Within RPBE, Ge1 Mg2 O6 Si1 [No. 9] (+3% shear, axes [100] and [010]) is found to have a direction-averaged hole mass mh (harmonic mean) of 3.810 m_0.